Calculated properties

formula  space group  system  functional  remark  atomic volume [Å3/atom]
Pb₆HgSTe₆  R3m, no. 160  -  DFT-PBEsol  -  31.3
MnFe₈Pd₂Ni  Pmm2, no. 25  -1.2% [001] uniaxial strain  DFT-PBEsol  doubtful  11.6
KMnVF6  P312  -2% biaxial strain in the (0001) plane  hybrid DFT (HSE06)  -  16.1
MgZrCoRh  P4̄2m, no. 111  -  r²SCAN+rVV10  -  15.3